Calculated properties

GFN1-xTB (tight binding) predicts that AgI3 (R-3m, rhombohedral) has a calculated Eg of 0.92 eV.

PBEsol gives Mg3CdTi4N8 (P1, triclinic) a calculated Eg of 2.12 eV.

B3LYP gives Ba2TiSnO6 (Fm-3m) (-2.25% biaxial strain in the (001) plane, other dimensions held) a calculated Eg of 5.20 eV.

SCAN0 gives Mg2AgAlS4 (Fmm2) a calculated Eg of 4.57 eV.

HSE06+D3 predicts that C8H12N4 (P-1) has a calculated Eg of 4.82 eV.

PBEsol0 gives SnSiO4 (P312, trigonal) (+3% biaxial strain in (0001), no Poisson relaxation) a calculated Eg of 4.46 eV.

HSE06 predicts that CV2 (P-3m1) (+1% biaxial strain in the (11-20) plane) has a calculated Eg of 0.00 eV. Experimentally, unstrained VC0.5 (alloy, orthorhombic, Pbcn) has a band gap of 0 eV (a metal, no gap).

HSE06 gives BaCaMnO4 (I4mm) (on the lattice of BaSrMnO4) a calculated Eg of 2.04 eV.

B3LYP gives In4AlP2Sb3 (C2) (+5.4% shear strain between [001] and [010]) a calculated Eg of 1.08 eV.

PBEsol gives B2 CuZr ([111] axis strained uniaxially by +3%) a calculated Eg of 0.00 eV.

HSE06 predicts that Ir2GeSi (P4/nmm, tetragonal) has a calculated Eg of 0.00 eV.

HSE06 gives Tl2LiGaF6 (Fm-3m, cubic) a calculated Eg of 5.46 eV.

M05-2X predicts that CuBSSe (Cc, monoclinic) (at a pressure of 4 GPa) has a calculated Eg of 4.73 eV.

HSEsol predicts that CsVBr6 (F-43m) has a calculated Eg of 1.43 eV.

SCAN predicts that Pb2Y2ZnW2O12 (R-3, rhombohedral) (-0.5% biaxial strain parallel to (0001)) has a calculated Eg of 2.95 eV.

PBEsol predicts that YZr2Ge4 (Immm) has a calculated Eg of 0.00 eV.

HISS predicts that TiTa2NbS8 (P2/m, monoclinic) has a calculated Eg of 0.00 eV.

TPSSh gives Cd6Se4TeS (C222, orthorhombic) a calculated Eg of 1.33 eV.

r2SCAN predicts that Zr5Al3 (I4/mcm, tetragonal) (uniaxially strained by -2.25% along [001], zero transverse strain) has a calculated Eg of 0.00 eV.

vdW-DF-cx gives Ti2Sn (P63/mmc, hexagonal) ([1-100], [0001] shear strain component = +3.6%) a calculated Eg of 0.00 eV.

PBEsol+DMFT predicts that Nb6InGa (Pm-3, cubic) ([111] axis strained uniaxially by +1.2%) has a calculated Eg of 0.00 eV.

r2SCAN gives Ag3CuAl2 (Amm2, orthorhombic) (with the lattice vectors of Ag3CuIn2) a calculated Eg of 0.00 eV.

HSE06 predicts that MgK2SiTeSe3 (Cm, monoclinic) (with the lattice vectors of MgTl2SiTeSe3) has a calculated Eg of 3.07 eV.

r2SCAN gives CuAlS2 (P42/m) (on the lattice of CuAlSe2) a calculated Eg of 3.34 eV. As measured, unstrained CuAlS2 (chalcopyrite, I-42d) has a band gap of 3.49 eV.